r2SCAN ΔSCF gives the H–Sr complex (H_{i}–Sr_{Hf}) in m-HfO2 (charge -1, atom: Sr with 7 O at 2.27 to 2.46 Å and 1 H at 2.76 Å, part of the defect) (remark: such values missed their lab check, which had only other elements) a Sr 3d core-level shift with respect to Sr_Hf in the -2 charge state of 0.41 eV, an initial-state contribution to the Sr 3d core-level shift relative to substitutional Sr on the Hf site in charge state -2 of 0.38 eV and a core-hole screening contribution to the Sr 3d binding-energy shift with respect to substitutional Sr_Hf with charge -2 of 0.03 eV.
GGA-PBEsol predicts that a single F adatom on the Al(110) surface (remark: not checked against measurements) has an adsorption energy referenced to the isolated gas-phase atom (negative if bound) of -5.770 eV.
harmonic transition-state theory on optB88-vdW//rev-vdW-DF2 predicts that the reaction NiCp(NO)* → Ni(Cp)* + NO* on Si-terminated NiSi2(111) precovered with 7.8 Cl per nm² (1.15 nm² cell) (remark: the same calculation in rev-vdW-DF2 missed its lab check on clean surfaces' barriers; the surface itself rearranges; the layer rearranges into a higher form than its reference, and a lower one may exist; any barrier to entering the layer is left out; only an estimate, as no saddle converged; may be too fast, as any rise to the separated fragments isn't counted) has a base-10 logarithm of the reaction probability per incident gas molecule at 300 °C, if not blocked by the layer of -9.1.
GGA-PBEsol predicts that a single P atom adsorbed on monolayer MoTe2 (remark: the same calculation in r2SCAN+rVV10 missed its lab check on barriers) has an adatom migration barrier for hopping in the most favourable direction of 0.056 eV.
r2SCAN+rVV10 predicts that the removal of one surface atom as AlF3(g) on AlN(0001), with three F for every four top Al atoms, after adsorbing 6.0 HF per nm² (1.00 nm² cell) (remark: not checked against measurements; a rebuilt layer, which a real surface needn't reach; an upper bound; the polar slab has an unscreened field) has a lowest removal energy found among the sites, with any ligands supplied by the surface of 3.09 eV.
HSE06 hybrid DFT gives P on In's site next to Si on In's site in zinc-blende InP in F-43m (charge +2, spin 1/2, about Cs symmetry, nucleus: P with 1 Si at 2.28 Å and 2 In at 2.62 Å, with the most spin) (remark: the isotropic part lacks core polarization) an isotropic hfcc a(³¹P) of 755 MHz and an axial hyperfine parameter b of phosphorus-31 (with A∥ = a + 2b) of 120 MHz.
r2SCAN-D4//rev-vdW-DF2 gives solid Lu(C5Me5)2(allyl) (molecular crystal, space group I-4, 4 formula units per primitive cell) (remark: the same calculation in rev-vdW-DF2 missed its lab check on differences between like compounds) a ΔE_sub (static, no vibrations) of 113.1 kJ mol⁻¹, an enthalpy of sublimation at 298 K, estimated as the static sublimation energy minus 2RT of 108.1 kJ mol⁻¹ and a D4 term of the sublimation energy excluding zero-point and thermal effects of 75.7 kJ mol⁻¹.
transition-state theory on RPBE//r2SCAN+rVV10 predicts that the reaction O-WF5* + H2S → O-WF4(SH)* + HF (co-reactant's ligand exchange; following O-H* + WF6 → O-WF5* + HF; the grafted W is bonded to one O of the surface) on α-cristobalite SiO2(101) with a single-silanol surface concentration of 4.9 × 10¹⁴ cm⁻² (1.63 nm² cell) (remark: r2SCAN+rVV10 missed its lab check on barriers; a higher saddle may lie on the way) has a log10(r/s⁻¹) per free site from the gas at 1 Torr and 100 °C of -19.2, a log10(r/s⁻¹) per free site from the gas at 1 Torr and 200 °C of -15.2, a log10(r/s⁻¹) per free site from the gas at 1 Torr and 300 °C of -12.6 and a log10(r/s⁻¹) per free site from the gas at 1 Torr and 400 °C of -10.8.
r2SCAN meta-GGA gives sigma-9 (114)[1-10] symmetric tilt grain boundary in bcc Mo containing V (one solute atom per 0.84 nm²) (remark: only its sign was checked against measurements) a Rice-Wang ΔW_sep per solute, most favorable free-surface site on either side of the fracture (< 0 embrittling) of 0.12 eV and a ΔW_sep (solute at its lowest-energy fracture-surface site) of 0.02 J/m2.
r2SCAN+rVV10 predicts that a C atom (bonded to 3 H and N; C-N 1.48 Å; one of 2 alike) of intact adsorbed Ta(NMe2)5 on clean NiSi(010) surface (indexed in Pnma with b as the shortest axis) (coverage 0.44 per nm²) (remark: the thin slab distorts; the surface is metastable, as it has a lower form; at best metastable, as a reacted form is lower) has a shortest C-H bond distance of 1.09 Å, a longest C–H bond length of 1.10 Å and a perpendicular height above the outermost heavy atom of the adsorbate-free substrate of 3.0 Å.
r2SCAN+rVV10 predicts that a C atom (in C2H6N; bonded to 3 H and N; one of 2 alike) of reacted HfCp(NMe2)3 (split into C9H17FHfN2 (with F from the slab, with no bond to the surface) and C2H6N (on Si)) on Si(100)-(2×1) with two F atoms per dimer, one at each end (coverage 0.85 per nm²) (remark: other products may be lower) has a shortest C-H bond distance of 1.09 Å, a longest C–H bond length of 1.10 Å, an internuclear distance of the carbon-nitrogen bond of 1.46 Å and a perpendicular height above the outermost heavy atom of the adsorbate-free substrate of 1.2 Å.
HSE06 ΔSCF on r2SCAN geometries predicts that Si on Zr's site next to Y on Zr's site in monoclinic ZrO2 in P21/c (charge -1, atom: Si with 4 O at 1.64 to 1.70 Å, part of the defect) (remark: such values missed their lab check; the frozen core may make Si's shifts 10 to 20% too large) has a Si 2p core-level shift with respect to Si_Zr in the 0 charge state of -0.33 eV.
RPBE on r2SCAN geometries gives one impact of a neutral 50 eV Ar atom on bare W(110) (incident along the normal, aimed at a point 0.1 Å from the middle of the widest gap between the top atoms, on a line that passes 1.57 Å from W at the top and 1.73 Å from W at the top, slab at 0 K, at the moment of the greatest force on the projectile) (remark: not checked against measurements; one trajectory, not a mean) a potential energy relative to the slab at rest and the projectile at infinity of 33.81 eV.
rev-vdW-DF2//r2SCAN+rVV10 predicts that (10-10)-oriented β-Si3N4 with HBr adsorbed on its bare surface to an areal density of 4.5 nm⁻² (1.32 nm² cell) (remark: a rebuilt layer, which a real surface needn't reach) has a change in the vacuum level from the unmodified surface, with potentials aligned deep in the slab of -0.52 eV.
r2SCAN meta-GGA gives P bound to the O vacancy in RuO2 in P4_2/mnm (P next to 3 O, host Ru displaced off the lattice sites, including the vacancy's formation, P taken from P2 gas, removed O referred to the pure element) (remark: not checked against measurements; run without spin, though r2SCAN would give the crystal moments) a solution energy without ZPE correction of 0.84 eV and a heat of solution with zero-point correction of 0.93 eV.
HSE06 hybrid DFT predicts that a Pd interstitial (Pd_{i}) in HfSiO4 in I4_1/amd (in the lowest form on its migration path) (remark: not checked against measurements) has a lowest eigenvalue of the elastic dipole tensor in charge state +2, with the Fermi level at the VBM (positive for lattice expansion) of 8.7 eV, a middle eigenvalue of the elastic dipole tensor, charge state +2, E_F at the valence band maximum (positive for lattice expansion) of 17.0 eV and a highest principal component of the elastic dipole tensor, P_max (charge state +2, Fermi level at the valence band maximum, positive for expansion of the host) of 22.6 eV.
HISS predicts that V_As near the In0.5Al0.5As/In0.5Ga0.5As(001) interface, with the In0.5Al0.5As pseudomorphic (9.5 Å into the In0.5Ga0.5As from interface 2, at a site bonded to 2 Ga + 2 In, Fermi level at the VBM of In0.5Ga0.5As, against grey As) (remark: one site in one model; not converged with the cell's size; not checked against measurements) has a ΔE_f, charge state -1 of 4.24 eV.
HSE06 hybrid DFT gives the Mg–Mg complex (MgSi–MgSi) in 4H-SiC (4H polytype, charge +1, spin 5/2, on the hexagonal site of Si and the quasi-cubic site of Si, about Cs symmetry, nucleus: C with 3 Si at 1.86 Å and 1 Mg at 2.13 Å, 3.48 Å from the atom with the most spin, mean of 2 alike) a ¹³C isotropic hyperfine parameter a_iso of 8.25 MHz, a b(¹³C) (where A∥ = a + 2b) of 9.43 MHz, a net spin within the atom's Voronoi cell of 0.500 electrons, an atomic s spin population ρ_s (PAW sphere) of 0.015 electrons and a p-orbital spin population in the atom's PAW sphere of 0.273 electrons.
r2SCAN meta-GGA gives Pt at the Σ5 (210)[001] symmetric tilt grain boundary in fcc Cu (most stable site, one solute atom per 0.86 nm²) a closest Pt-Cu separation at the solute atom of 2.64 Å, a Bader charge on the Pt solute atom of -0.68 e and a Voronoi atomic volume of segregated Pt of 13.8 Å3.
LAK on r2SCAN+rVV10 geometries gives 2H-MoSe2 (space group P63/mmc) with Cl replacing 1.56% of the Se atoms (5.0×10²⁰ cm⁻³) (bulk layered crystal, periodic array of neutral dopants, at the undoped r2SCAN+rVV10 lattice, site symmetry 3m, no spin-orbit coupling) (remark: the same calculation in HSE06 missed its lab check; another form is close in energy, and other methods may prefer it) a Drude effective mass of the dopant-free host with as many conduction electrons, modelled with rigid bands of 0.668 m₀ and an unscreened intraband plasma energy ħω_p of the dopant-free host with the Fermi level rigidly shifted to the same electron density of 1.02 eV.
r2SCAN+rVV10 predicts that EtOH adsorbed on GaN(0001), with three F for every four top Ga atoms (coverage 0.95 per nm², intact) (remark: the slab has an unscreened polarization field; a bond of the surface opens) has a net Bader charge of the adsorbate of 0.13 e and a vacuum level shift upon adsorption of -0.41 eV.
rev-vdW-DF2 predicts that inward migration of C at the Al3Ti(110) surface with Al termination (1.4 C atoms/nm², from its most stable site up to 2.15 Å deep to that 2.15 to 5 Å deep) (remark: not checked against measurements; a whole plane shifted sideways, so it may depend on the slab's size) has a ZPE-uncorrected overall barrier of 2.10 eV, a zero-point energy (ZPE) contribution to the activation barrier of -0.03 eV and a prefactor of the rate constant at 300 °C of 9.7e+12 s⁻¹.
one-shot HSE06 on r2SCAN+rVV10 orbitals and geometries gives a polar o-phase (Pca21) Hf0.5Zr0.5O2 (010) film with 6 layers of metal ions and vacuum on both sides (polar axis c, Hf and Zr in alternate planes, 2×1 cell, bare, doped with 1 Si for Hf per 53 Å² cell, dopants in the second cation layer) (remark: not checked against measurements) a solution energy with α-cristobalite consumed and monoclinic HfO2 released of 0.083 eV per Si.
ωB97X-D3(BJ) predicts that gaseous ScEt2(NH2)⁺ (doublet, cation of: amidodiethylscandium) has a shortest Sc–C bond length (central atom to ligand) of 2.094 Å, a longest centre–ligand distance r_max(Sc–C) of 2.523 Å, a d(Sc–N) of 1.931 Å, a C–Sc–C valence angle of 118 degrees, a smallest angle subtended at scandium by its carbon and nitrogen neighbours of 114 degrees and a maximum C-Sc-N angle of 125 degrees.
r2SCAN meta-GGA predicts that Cu at the coincidence interface of Ru(0001) with β-Si3N4(0001) (one solute atom per 1.58 nm², matched at 25:3 surface cells, rotated by 30°, Si3N4 strained by 2.6% and 2.6%) (remark: not checked against measurements; an idealized interface, with no sites tried inside the Si3N4; the fracture surfaces are metastable; includes a transfer of charge that parted faces wouldn't have) has an E_seg^FS, solute from a bulk substitutional site in Ru to the Si3N4 fracture surface (negative = binding) of -0.45 eV.
harmonic transition-state theory on rev-vdW-DF2 gives the bond-breaking step that turns adsorbed CH2 into adsorbed CH plus hydrogen adatom on Co/Si-terminated CoSi2(110) (remark: this method missed its lab check on barriers; a much lower path may exist) a 200 °C forward rate constant, log10(k/s⁻¹) of 0.5, a 300 °C forward rate constant, log10(k/s⁻¹) of 2.7, a 400 °C forward rate constant, log10(k/s⁻¹) of 4.3 and a log10 of the reverse rate constant in s⁻¹ at 300 °C, per site at unit coverages of 5.7.
LAK on r2SCAN geometries gives F-43m GaSb containing 2.7×10²⁰ cm⁻³ of Zn_Ga defects (1.56% of Ga sites) (periodic array of neutral dopants, at the undoped r2SCAN+rVV10 lattice, no spin-orbit coupling) (remark: the same calculation in HSE06 missed its lab check) a blue shift of the absorption edge of 0.305 eV, a hole optical mass of 0.313 m₀ and an unscreened plasma frequency of 1.10 eV.
rev-vdW-DF2 predicts that RhH(CO)4(a) → RhH(CO)3(a) + CO(a) on hydrogen-precovered rhodium (111) at 9.9 H nm⁻² (1.01 nm² cell) has a breaking Rh-C bond distance at the TS of 2.35 Å, a magnitude of the imaginary frequency at the transition state in the rigid-slab approximation of 54 1/cm, a q_ads(TS), net Bader charge of -0.37 e and an E_ZPE(TS) − E_ZPE(IS) of 0.00 eV.
r2SCAN with semicore states predicts that a Zn atom (bonded to 4 O at 1.92 to 2.04 Å) in amorphous indium gallium zinc oxide with an atomic ratio of In:Ga:Zn = 1:3:6 (defect-free, quenched sample 6) (remark: such values missed their lab check; a learned potential made the glass) has a C_Q(⁶⁷Zn) of 29.2 MHz.
r2SCAN+rVV10//rev-vdW-DF2 predicts that the reaction Ru(Me-amd)2(CO)2* + O* → Ru(Me-amd)2(CO)* + CO2* on Ru(0001) (Me-amd: N,N'-dimethylacetamidinate) (remark: this method puts whole depositions too far uphill) has a reaction energy for separately adsorbed reactants and products of 1.20 eV.
HSE06 hybrid DFT gives Co on La's site in hexagonal La2O3 in P-3m1 (net spin 6 μB at charge +2 and 5 μB at charge +1) (remark: the same atoms are lower as another defect; the spin is unsure) a mass-weighted displacement ΔQ between charge states +2 and +1 of 3.69 amu^½ Å and a largest shift in atomic position between the relaxed +2 and +1 charge states of 0.27 Å.
HSE06 ΔSCF on r2SCAN+rVV10 geometries gives a C atom (in C4H10AlO2; bonded to 3 H and C; one of 2 alike) of the adsorbed product of the step O-AlMe(OiPr)* + H2O2 → O-Al(OMe)(OiPr)* + H2O (earlier: AlMe2(OiPr) monomer binds at O-H and loses Me as CH4) on hydroxylated alpha-phase Al2O3 (0001) with 15.3 × 10¹⁴ bridging OH groups per cm² (coverage 0.73 per nm²) (remark: its lab check passed, but had no case like this; the product may have lower forms) a binding energy E_b of the carbon 1s level with respect to the vacuum level of the surface without adsorbates (calibrated to one measured line) of 288.89 eV.